crystal & symmetry & functional & strong-absorption onset (α = 10 μm⁻¹) [eV] & optical reflectivity at a wavelength of 589 nm [%] & index of refraction at 589 nm & imaginary refractive index (589 nm) & index of refraction at 193 nm & imaginary refractive index (193 nm) \\
\hline
Ca$_3$PSb & Pmmn & r²SCAN & 1.960 & 35.30 & 3.778 & 0.725 & 1.314 & 1.775 \\